First-principles data

1. ScInGaN3 (P3m1): PBEsol bulk modulus B 203 GPa
2. MgZn2O3 (I-4m2), +4.5% [001] uniaxial strain, lateral dimensions fixed: PBE+D3(BJ) reciprocal of the direction-averaged inverse hole effective mass 0.665 m_e